{"compound": "Ge₂SeTe", "space_group": "Pmc2₁", "system": "2D form, 3 layers", "method": "r2SCAN+rVV10", "remark": "doubtful: the cells may differ in a second way, such as a distortion that only some of them made, so their differences needn't come from the stated change", "mean spacing of neighbouring layers [angstrom]": 6.017}
{"compound": "Nb2TiSe6", "space_group": "C2/m", "method": "r2SCAN+D3(BJ)", "mean spacing of neighbouring layers [angstrom]": 6.167}
{"compound": "TiZr₂Te₆", "space_group": "C2/m", "method": "r2SCAN+D3(BJ)", "mean spacing of neighbouring layers [angstrom]": 6.694}
{"compound": "SnTaS₄", "space_group": "C2/m", "method": "rVV10", "mean spacing of neighbouring layers [angstrom]": 5.697}
{"compound": "SnGeSe₄", "space_group": "P2/m", "method": "r2SCAN+D3(BJ)", "mean spacing of neighbouring layers [angstrom]": 6.162}
{"compound": "ScTaS4", "space_group": "P2/m", "method": "HSE06+D3", "mean spacing of neighbouring layers [angstrom]": 5.912}
{"compound": "Ta₂Te₃", "space_group": "C2/m", "method": "r2SCAN+D3(BJ)", "mean spacing of neighbouring layers [angstrom]": 7.287}
{"compound": "VHfS₂Se₂", "space_group": "Pm", "method": "r2SCAN+D3(BJ)", "mean spacing of neighbouring layers [angstrom]": 5.963}
{"compound": "Ga₂InTeSe₂", "space_group": "Cm", "method": "r2SCAN+D3(BJ)", "mean spacing of neighbouring layers [angstrom]": 8.382}
{"compound": "Sn₂NbS₆", "space_group": "C2/m", "method": "r2SCAN+D3(BJ)", "mean spacing of neighbouring layers [angstrom]": 5.827}
{"compound": "BiZnMg", "space_group": "C2/m", "method": "rVV10", "mean spacing of neighbouring layers [angstrom]": 7.412}
{"compound": "Sn₂SSe₃", "space_group": "P2/m", "method": "r2SCAN+D3(BJ)", "mean spacing of neighbouring layers [angstrom]": 6.161}
{"compound": "Mo₂W₂NbS₁₀", "space_group": "Cm", "method": "r2SCAN+D3(BJ)", "mean spacing of neighbouring layers [angstrom]": 6.051}
{"compound": "Ti₂ZrHfSe₈", "space_group": "C2/m", "method": "r2SCAN+D3(BJ)", "mean spacing of neighbouring layers [angstrom]": 6.101}
{"compound": "HgCa₂Br₆", "space_group": "C2/m", "method": "r2SCAN+D3(BJ)", "mean spacing of neighbouring layers [angstrom]": 6.318}
{"compound": "ZrSnPtS6", "space_group": "Cm", "method": "r2SCAN+rVV10", "mean spacing of neighbouring layers [angstrom]": 5.832}
{"compound": "PtSe2Br2", "space_group": "C2/m", "method": "HSE06+D3", "mean spacing of neighbouring layers [angstrom]": 7.198}
{"compound": "HfPt3Se8", "space_group": "C2/m", "method": "HSE06+D3", "mean spacing of neighbouring layers [angstrom]": 6.020}
{"compound": "TlGeF₂Br", "space_group": "P2₁/m", "method": "rVV10", "mean spacing of neighbouring layers [angstrom]": 6.836}
{"compound": "ScTaO₄ (scandium tantalate)", "space_group": "P2/m", "method": "r2SCAN+D3(BJ)", "mean spacing of neighbouring layers [angstrom]": 4.570}
{"compound": "Bi3InSb2Te9", "space_group": "Cm", "method": "r2SCAN+D3(BJ)", "mean spacing of neighbouring layers [angstrom]": 10.37}
{"compound": "Bi₂Sb₂S₃Te₃", "space_group": "Pm", "method": "r2SCAN+D3(BJ)", "mean spacing of neighbouring layers [angstrom]": 10.16}
{"compound": "Ti₂STe₃", "space_group": "Pm", "method": "r2SCAN+D3(BJ)", "mean spacing of neighbouring layers [angstrom]": 6.549}
{"compound": "SnW₂S₄Se₂", "space_group": "Cm", "method": "r2SCAN+D3(BJ)", "mean spacing of neighbouring layers [angstrom]": 6.220}
{"compound": "MoW₄S₆Te₄", "space_group": "Cm", "method": "r2SCAN+D3(BJ)", "mean spacing of neighbouring layers [angstrom]": 6.756}
{"compound": "Bi₃SbGa₂Te₉", "space_group": "Cm", "method": "r2SCAN+rVV10", "mean spacing of neighbouring layers [angstrom]": 10.66}